Calculated properties

NaHS, slab model of the (100) surface, ~11 Å thick, indexed on the ordered crystal's axes, outermost Na replaced by Ag | GGA-PBEsol | ionization energy: 5.69 eV
rhombohedral BN, free-standing 2D crystal, 2 layers thick | HSE (remark: doubtful) | ionization energy: 6.55 eV
(010) Ti2N2O surface [Cmc2_1, No. 36], 12.0 Å thick | GGA-PBEsol | ionization energy: 4.64 eV
GeSb2Se2Te2 [R3m, No. 160], free-standing 2D crystal, 2 layers thick | rev-vdW-DF2 (remark: doubtful) | ionization energy: 4.91 eV
berndtite (SnS2) [P-3m1, No. 164], free-standing 2D crystal, 1-layer | PBE0@PBE | ionization energy: 7.69 eV; vs experiment: SnS2 (P-3m1): ionisation energy = 6.44 eV (single crystal, 300 K, slight surface contamination, possible band bending, XPS)
CdCl2 [P-4m2], sheet, 5 layers | PBE+D3(BJ) | ionization energy: 7.80 eV
(11-20) trigonal LiNbO3 surface, 7.7 Å thick | r²SCAN | ionization energy: 7.49 eV
(001) AgAsO2 surface [C2, No. 5], 12.6 Å thick | GGA-PBE | ionization energy: 5.06 eV